| formula | space group | method | calculated band gap E$_{g}$ [eV] |
|---|---|---|---|
| BaCaTe4 | I422 | hybrid DFT (HSE06) | 0.93 |
| SrPb2SnTe4 | P4/mmm | hybrid DFT (HSE06) | 1.08 |